Computed values

Within DFT-r2SCAN, the (100) surface of LaScAl2O6 in Imm2 (8.0 Å film) is found to have a surface formation energy of 1.8 J m-2.
The (11-20) surface of Si2CGe in P3m1 (3.4 Å film) was studied in DFT-PBE (remark: doubtful: it includes the strain energy of another functional's geometry), where its surface formation energy equals 0.3 J m-2.
The (010) surface of HfTiSi2 in P21/m (7.4 Å film) was studied in DFT-PBEsol (remark: doubtful: it includes the strain energy of another functional's geometry), where its surface formation energy equals 2.2 J m-2.
Within DFT-PBEsol, a (11-20) slab of HfZrCN in #160 (8.1-Å-thick slab) is found to have a surface formation energy of 3.3 J m-2.
Within DFT (LDA), a (11-20) slab of CuInPI in #160 (14.5-Å-thick slab) is found to have a surface formation energy of 0.5 J m-2.
Within MACE-MPA-0+D3(BJ) (machine-learned potential), the (10-10) surface of MgCaO2 in R-3m (4.6 Å film) is found to have a surface formation energy of 2.0 J m-2.
A (11-20) slab of VNbC2 in #187 (4.4-Å-thick slab) was studied in DFT-r2SCAN, where its surface formation energy equals 2.6 J m-2.
Within DFT-PBE, a (110) slab of IrCo2Ni in #47 (6.3-Å-thick slab) (remark: not the ground state) is found to have a surface formation energy of 2.0 J m-2.
A (100) slab of TaMo in #65 (11.3-Å-thick slab) was studied in EAM (force field), where its surface formation energy equals 2.5 J m-2.
A (100) slab of GaAl in #65 (14.2-Å-thick slab) was studied in DFT-PBEsol, where its surface formation energy equals 0.8 J m-2.
Within DFT-PBEsol, a (010) slab of FeNiB2 in #31 (10.4-Å-thick slab) (remark: doubtful: it includes the strain energy of another functional's geometry) is found to have a surface formation energy of 2.8 J m-2.
A (10-10) slab of Cd3SSe2 in #164 (13.6-Å-thick slab) was studied in DFT-PBEsol, where its surface formation energy equals 0.6 J m-2.
A (11-20) slab of Al2AsSb in #160 (6.3-Å-thick slab) was studied in PET-OMAD-S (machine-learned potential), where its surface formation energy equals 0.7 J m-2.
A (10-11) slab of AgIn2 in #164 (13.4-Å-thick slab) was studied in MACE-MPA-0 (machine-learned potential), where its surface formation energy equals 0.5 J m-2.
Within optB88-vdW, a (010) slab of Ru3Al in #71 (6.5-Å-thick slab) (remark: doubtful: it includes the strain energy of another functional's geometry) is found to have a surface formation energy of 2.2 J m-2.
A (11-20) slab of CdSnSb2 in #156 (9.2-Å-thick slab) was studied in DFT-PBEsol, where its surface formation energy equals 0.3 J m-2.
Within r2SCAN+rVV10, the (111) surface of AcH2 in Fm-3m (16.9 Å film) (remark: doubtful: it includes the strain energy of another functional's geometry) is found to have a surface formation energy of 0.8 J m-2.
Within MACE-MPA-0 (machine-learned potential), a (001) slab of tetragonal LiInO2 (4.8-Å-thick slab) is found to have a surface formation energy of 0.8 J m-2.
A (010) slab of Ga3AlAs3Sb in #8 (8.2-Å-thick slab) was studied in rSCAN (remark: doubtful: it includes the strain energy of another functional's geometry), where its surface formation energy equals 0.7 J m-2.
A (11-20) slab of Al2CTe in #160 (9.1-Å-thick slab) was studied in MACE-MPA-0+D3(BJ) (machine-learned potential), where its surface formation energy equals 0.6 J m-2.
Within DFT-PBEsol, a (110) slab of TaOs2Al in #225 (8.7-Å-thick slab) is found to have a surface formation energy of 3.1 J m-2.
A (10-10) slab of HfZr2N3 in #164 (5.5-Å-thick slab) was studied in DFT (LDA) (remark: doubtful: it includes the strain energy of another functional's geometry), where its surface formation energy equals 3.2 J m-2.
A (0001) slab of beta-Si3N4 (4.4-Å-thick slab) was studied in SCAN (remark: doubtful: it includes the strain energy of another functional's geometry), where its surface formation energy equals 3.2 J m-2. In the lab, Si3N4 (phase not stated) shows a mean surface energy of 1.8 J/m² (clean powder).
The (10-10) surface of HfTa2C3 in P-3m1 (11.0 Å film) was studied in DFT-PBEsol, where its surface formation energy equals 4.1 J m-2.
A (001) slab of orthorhombic LiMgN (10.0-Å-thick slab) was studied in DFT-PBEsol, where its surface formation energy equals 1.8 J m-2.
A (110) slab of WMo in #123 (6.7-Å-thick slab) was studied in WC (remark: doubtful: it includes the strain energy of another functional's geometry), where its surface formation energy equals 3.5 J m-2.
Within PET-OMat-S (machine-learned potential), a (110) slab of Nb2Mo3 in #12 (12.7-Å-thick slab) is found to have a surface formation energy of 2.7 J m-2.
Within DFT-PBEsol, a (0001) slab of rhombohedral YOF in #166 (18.8-Å-thick slab) is found to have a surface formation energy of 1.1 J m-2.
A (110) slab of IrCo2Ag in #47 (6.4-Å-thick slab) was studied in SevenNet-l3i5 (machine-learned potential), where its surface formation energy equals 1.9 J m-2.
A (100) slab of SrZnPF in #129 (8.1-Å-thick slab) was studied in vdW-DF2 (remark: doubtful: it includes the strain energy of another functional's geometry), where its surface formation energy equals 0.9 J m-2.
Within MACE-MPA-0 (machine-learned potential), a (11-20) slab of MgZnSSe in #160 (10.0-Å-thick slab) is found to have a surface formation energy of 0.4 J m-2.
Within PBE+SOC, the (110) surface of CdO in F-43m (5.4 Å film) (remark: doubtful: it includes the strain energy of another functional's geometry) is found to have a surface formation energy of 0.9 J m-2. In the lab, CdO (Fm-3m) shows a mean surface energy of 0.5 J/m² (rough surface enthalpy from heat of dissolution of powder, heat of solution calorimetry).